Computed values

compound, space group, system, method, result
ZrNbP, I4/mmm, -, HSE06, lowest zone-center optical phonon frequency (negative if imaginary) 138.0 cm-1
orthorhombic Hf3VN4, No. 47, -, MACE-MPA-0 (machine-learned potential), lowest zone-center optical phonon frequency (negative if imaginary) 86.05 cm-1
Ga2Al2N3As, Cmm2, on the lattice of Ga2Al2N3P, HSE06, lowest zone-center optical phonon frequency (negative if imaginary) 142.0 cm-1
galena (lead(II) sulfide), No. 225, sheared by +4.5% between the [110] and [001] axes, r2SCAN+rVV10, lowest zone-center optical phonon frequency (negative if imaginary) 37.26 cm-1
InPO4, I41/amd, -, PBEsol, "lowest zone-center optical phonon frequency (negative if imaginary) 97.88 cm-1; average high-frequency dielectric constant 3.532; κ_l,avg (300 K) 6.686 W/m·K; κ_L (⊥ c, 300 K) 5.799 W/m·K; κ_ph ∥ c at 300 K 8.459 W/m·K; direction-averaged lattice contribution to the thermal conductivity at 300 K with every element isotopically pure 6.694 W/m·K"
rhombohedral BaAuCuZn, No. 160, -, PBEsol, "lowest zone-center optical phonon frequency (negative if imaginary) 54.71 cm-1; phonon resistivity ρ_ph perpendicular to c at T = 300 K 16.69 uOhm cm; ρ_c (phonon-limited, 300 K) 46.85 uOhm cm; electron-phonon coupling strength λ 0.467; electron mean free path λ (300 K) 6.670 nm"
tetragonal VHfCN, No. 119, -, PBEsol, lowest zone-center optical phonon frequency (negative if imaginary) 112.3 cm-1
rhombohedral Lu2SiS, No. 166, with the lattice vectors of Sc2SiS, r2SCAN, lowest zone-center optical phonon frequency (negative if imaginary) 116.3 cm-1